According to HISS, a stack of orthorhombic HfO2(100) on amorphous Al2O3 (interface number 2) (remark: one small model of the interface; the same calculation in HSE06 missed its lab check) has a valence band offset (VBM of orthorhombic HfO2 less that of amorphous Al2O3) of -0.49 eV and a conduction band offset (CBM of amorphous Al2O3 less that of orthorhombic HfO2) of 0.09 eV. At the HISS level, an all-amorphous HfO2/In3GaZn2O8 layer stack (interface number 2) (remark: one small model of the interface; the same calculation in HSE06 missed its lab check) shows an EV(a-In3GaZn2O8) − EV(a-HfO2) of -0.04 eV and a conduction band offset, EC(a-HfO2) − EC(a-In3GaZn2O8) of 3.21 eV. According to HISS, a stack of SiO2 on the polar faces of 4H-SiC (model 3) (interface 2, the C face, (000-1), of 4H-SiC against SiO2) (remark: one small model of the interface; the same calculation in HSE06 missed its lab check) has a valence band offset (VBM of 4H-SiC less that of amorphous SiO2) of 2.99 eV and a conduction band offset (CBM of amorphous SiO2 less that of 4H-SiC) of 1.87 eV. At the TASK level, a stack of HfO2/SiO2 on Si(110) (interface 2, the first interface of SiO2 with HfO2) (remark: one small model of the interface; the same calculation in HSE06 missed its lab check) shows an EV(a-SiO2) − EV(a-HfO2) of -0.87 eV and a conduction band offset, EC(a-HfO2) − EC(a-SiO2) of -2.31 eV. At the TASK level, a stack of pseudomorphic GaP on Si(001) (interface number 1) (remark: the same calculation in HSE06 missed its lab check) shows a valence band offset (VBM of Si less that of GaP) of 0.87 eV. At the optB86b-vdW level, single-layer ZrS2 stacked on polar single-layer Ga2Se3 with the α-In2Se3 structure (1×1-on-1×1 heterostructure, misfit strain in the polar layer, its tetrahedral side in contact, its dipole directed toward ZrS2) (remark: not checked against measurements; rough, as the gap is nearly or fully closed) shows a valence band offset (ZrS2 VBM minus polar-layer VBM) of -1.140 eV, a top of the ZrS2 valence band referred to the vacuum level under the polar layer of -6.928 eV, a CBM offset ΔE_CBM of ZrS2 referenced to the polar layer of -0.987 eV and a ZrS2 conduction band edge position versus the vacuum level outside the polar layer's bottom surface of -5.846 eV. At the HSE06 level, coherent In0.5Ga0.5As/InP(001) heterostructure with no strain relaxation in In0.5Ga0.5As (interface number 1) (remark: the alloy is an ordered stand-in; this method missed its lab check) shows a valence band offset (VBM of In0.5Ga0.5As less that of InP) of 0.46 eV. According to r2SCAN, a stack of SiO2 on Si(111) (interface 2) (remark: one small model of the interface; the same calculation in HSE06 missed its lab check) has a VBM difference, Si minus amorphous SiO2 of 3.06 eV and a CB offset for electrons in silicon at the barrier of amorphous SiO2, EC(a-SiO2) − EC(Si) of 2.55 eV. According to HISS, a Si(001)/SiO2/Al2O3 stack on the silicon substrate (interface 3, the second interface of SiO2 with Al2O3) (remark: one small model of the interface; the same calculation in HSE06 missed its lab check) has an EV(a-SiO2) − EV(a-Al2O3) of -0.51 eV and a conduction band offset, EC(a-Al2O3) − EC(a-SiO2) of -1.53 eV. At the optB86b-vdW level, single-layer WSe2 stacked on polar single-layer In2S3 with the α-In2Se3 structure (30°-twisted 2×2-on-√3×√3 heterostructure, misfit strain in the polar layer, its tetrahedral side in contact, its dipole directed toward WSe2) (remark: not checked against measurements) shows a valence band offset (WSe2 VBM minus polar-layer VBM) of 0.272 eV, a top of the WSe2 valence band referred to the vacuum level under the polar layer of -6.779 eV, a CBM offset ΔE_CBM of WSe2 referenced to the polar layer of 0.541 eV and a WSe2 conduction band edge position versus the vacuum level outside the polar layer's bottom surface of -5.202 eV. At the r2SCAN level, a stack of orthorhombic HfO2(100) on amorphous SiO2 (interface number 2) (remark: one small model of the interface; the same calculation in HSE06 missed its lab check) shows a valence band offset (VBM of orthorhombic HfO2 less that of amorphous SiO2) of 0.35 eV and a conduction band offset (CBM of amorphous SiO2 less that of orthorhombic HfO2) of 1.13 eV. At the HISS level, a stack of pseudomorphic Si on Si0.75Ge0.25(001) (interface number 1) (remark: the same calculation in HSE06 missed its lab check) shows a valence band offset (VBM of Si0.75Ge0.25 less that of Si) of 0.18 eV. According to TASK, an all-amorphous HfO2/InGaZnO4 layer stack (interface number 2) (remark: one small model of the interface; the same calculation in HSE06 missed its lab check) has an EV(a-InGaZnO4) − EV(a-HfO2) of -0.39 eV and a conduction band offset, EC(a-HfO2) − EC(a-InGaZnO4) of 3.24 eV. At the TASK level, an all-amorphous Al2O3/InGaZn4O7 layer stack (interface number 1) (remark: one small model of the interface; the same calculation in HSE06 missed its lab check) shows an EV(a-InGaZn4O7) − EV(a-Al2O3) of -0.02 eV and a conduction band offset, EC(a-Al2O3) − EC(a-InGaZn4O7) of 3.89 eV. At the r²SCAN+rVV10 level, monolayer MoSe2 on a polar monolayer of CuBiP2Se6 (2×2 on 1×1 cells, the polar layer strained to fit, the polar layer's dipole away from MoSe2, which lies on its side without the Cu) (remark: not checked against measurements) shows a valence band offset (MoSe2 VBM minus polar-layer VBM) of 0.491 eV, a top of the MoSe2 valence band referred to the vacuum level under the polar layer of -5.264 eV, a CBM offset ΔE_CBM of MoSe2 referenced to the polar layer of 0.383 eV and a MoSe2 conduction band edge position versus the vacuum level outside the polar layer's bottom surface of -3.685 eV. According to r2SCAN, an all-amorphous ZrO2/SiO2 layer stack (interface number 1) (remark: one small model of the interface; the same calculation in HSE06 missed its lab check) has an EV(a-ZrO2) − EV(a-SiO2) of 0.66 eV and a conduction band offset, EC(a-SiO2) − EC(a-ZrO2) of 1.71 eV. According to HSE06, a stack of SiO2 on Si3N4 (interface number 1) (remark: one small model of the interface; this method missed its lab check) has an EV(a-Si3N4) − EV(a-SiO2) of 2.42 eV and a conduction band offset, EC(a-SiO2) − EC(a-Si3N4) of 0.61 eV. According to HISS, a stack of amorphous SiO2 on β-Ga2O3(001) (interface number 1) (remark: one small model of the interface; the same calculation in HSE06 missed its lab check) has a valence band offset (VBM of β-Ga2O3 less that of amorphous SiO2) of 0.16 eV and a conduction band offset (CBM of amorphous SiO2 less that of β-Ga2O3) of 3.03 eV. According to HSE06, a stack of GeO2 on Ge(001) (interface 2) (remark: one small model of the interface; this method missed its lab check) has a VBM difference, Ge minus amorphous GeO2 of 3.17 eV and a CB offset for electrons in germanium at the barrier of amorphous GeO2, EC(a-GeO2) − EC(Ge) of 1.35 eV. At the r²SCAN+rVV10 level, a stack of amorphous Al2O3 on monolayer MoS2 (interface number 2) (remark: one small model of the interface; the same calculation in HSE06 missed its lab check) shows a valence band offset (VBM of monolayer MoS2 less that of amorphous Al2O3) of 0.65 eV and a conduction band offset (CBM of amorphous Al2O3 less that of monolayer MoS2) of 1.91 eV. According to HISS, a stack of SiO2 on Si0.75Ge0.25(001) strained to Si (interface number 2) (remark: one small model of the interface; the alloy is an ordered stand-in; the same calculation in HSE06 missed its lab check) has a VBO, Si0.75Ge0.25 relative to a-SiO2, Ev(Si0.75Ge0.25) − Ev(a-SiO2) of 4.90 eV and an E_CBM(a-SiO2) − E_CBM(Si0.75Ge0.25) of 2.47 eV. At the HSE06 level, an all-amorphous Al2O3/SiO2 layer stack (interface number 2) (remark: one small model of the interface; this method missed its lab check) shows an EV(a-Al2O3) − EV(a-SiO2) of 0.48 eV and a conduction band offset, EC(a-SiO2) − EC(a-Al2O3) of 1.55 eV. At the rev-vdW-DF2 with spin-orbit coupling level, a heterostructure of monolayer SnSe2 on polar monolayer CuInP2Se6 (√3×√3 on 1×1, 30° twist, polar layer lattice-matched by strain, its polarization P directed toward SnSe2, contact at its Cu-side surface) (remark: not checked against measurements) shows a valence band offset (SnSe2 VBM minus polar-layer VBM) of -0.177 eV, a top of the SnSe2 valence band referred to the vacuum level under the polar layer of -6.209 eV, a CBM offset ΔE_CBM of SnSe2 referenced to the polar layer of -0.062 eV and a SnSe2 conduction band edge position versus the vacuum level outside the polar layer's bottom surface of -5.475 eV. According to TASK, a stack of Al2O3 on In0.5Ga0.5As(110) (interface 2, the lower (110) face of In0.5Ga0.5As against Al2O3) (remark: one small model of the interface; the alloy is an ordered stand-in; the same calculation in HSE06 missed its lab check) has a VBO, In0.5Ga0.5As relative to a-Al2O3, Ev(In0.5Ga0.5As) − Ev(a-Al2O3) of 2.85 eV and an E_CBM(a-Al2O3) − E_CBM(In0.5Ga0.5As) of 2.44 eV.